Calculated properties

MgZnSnF6 (space group P312), (10-10) surface, ending in half a plane of SnF2 over Zn, from the bulk band edges
functional: DFT-r2SCAN
E_vac − E_VBM: 6.27 eV

BaCoP2O7 (space group P-1, triclinic), (100) face, terminated by O over O and BaCoO, from the bulk band edges
functional: r²SCAN+U
E_vac − E_VBM: 6.74 eV

BaPd2O3 (space group I41/amd, tetragonal), (101) face, terminated by half a layer of Pd over BaO, from the bulk band edges
functional: DFT-r2SCAN
E_vac − E_VBM: 3.30 eV

rock-salt CsH (space group Fm-3m, cubic), (100) face, terminated by CsH over CsH, from the bulk band edges
functional: r²SCAN+rVV10
E_vac − E_VBM: 3.38 eV

Ag2F5 (space group P-1, triclinic), (1-10) face, terminated by Ag over 2 F, from the bulk band edges
functional: DFT-r2SCAN
E_vac − E_VBM: 8.06 eV

Hf3SiO8 (space group I-42m, tetragonal), (001) face, terminated by 2 O over HfSi, from the bulk band edges
functional: DFT-HSE06
E_vac − E_VBM: 8.78 eV

K6CdO4 (space group P63mc, hexagonal), (10-10) face, terminated by K over 2 K, from the bulk band edges
functional: DFT-r2SCAN
E_vac − E_VBM: 2.07 eV

Sr2ZnAsN (space group P21/m, monoclinic), (100) face, terminated by SrN over Sr, from the bulk band edges
functional: DFT-r2SCAN
E_vac − E_VBM: 2.23 eV

Cu2Ga2TeS3 (space group C2), (11-1) surface, ending in CuGaTeS over Ga, from the bulk band edges
functional: DFT-HSE06
E_vac − E_VBM: 5.86 eV

CuNbO3 (space group P21/c), (100) surface, ending in O over CuNbO, from the bulk band edges
functional: DFT-r2SCAN
E_vac − E_VBM: 5.32 eV

Ge8Te7Se (space group R3m, rhombohedral), (11-20) face, terminated by half a layer of Ge2Te4 over Ge, from the bulk band edges
functional: DFT-HSE06
E_vac − E_VBM: 4.65 eV

Sr2V2O7 (space group P-1, triclinic), (001) face, terminated by O over O and SrO, from the bulk band edges
functional: DFT-r2SCAN
E_vac − E_VBM: 6.67 eV